DFT results

Σ5 coincidence-site-lattice boundary in fcc gold with boundary plane (310) and symmetric tilt about [001] by r2SCAN meta-GGA => closest Au-Au approach 2.73 Å